Computed values

monoclinic CsSnBiI4Br2 in No. 9; DFT (LDA) (remark: doubtful: it includes the strain energy of another functional's geometry); E_mix (ref. CsSnBiBr6 and CsSnBiI6, both P-31c) -11.29 meV/atom
triclinic Cs2Sn2Bi2I3Br9 in No. 1; DFT-r2SCAN (remark: doubtful: it includes the strain energy of another functional's geometry); E_mix (ref. CsSnBiBr6 and CsSnBiI6, both P-31c) -1.670 meV/atom